First-principles data

According to rev-vdW-DF2, Hf(OMe)4 adsorbed on W(110), with half a layer of O in threefold hollows (2×1) (coverage 0.88 per nm², intact) (remark: not checked against measurements; counts from the monomer, though the vapour can be largely dimers) has an adsorption energy, defined as E(adsorbate/surface) − E(surface) − E(free adsorbate) of -2.13 eV.

At the r2SCAN+rVV10 level, the etch step (*O)3SiCl + Cl2(g) → (*O)2SiCl2 + *OCl (Cl2 breaking the Si-O back bond) on a-SiO2 with 4.1 surface OH sites per nm² (at the Si that starts bonded to O at 1.61, O at 1.63, O at 1.64 and Cl at 2.01 Å, whose 1.64 Å bond breaks, 1.45 nm² cell) (remark: this method missed its lab check on barriers; a lower path may exist; one patch of a glass that a learned potential made; one site of one small amorphous model; the surface is metastable, as it has a lower form) shows an energy barrier from the adsorbed reactants to the transition state of 2.96 eV, a saddle-point energy relative to the separated-reactant asymptote of 2.50 eV, a reverse barrier of 2.15 eV and an overall reaction barrier, taken as the greatest climb from any state to one after it of 2.96 eV.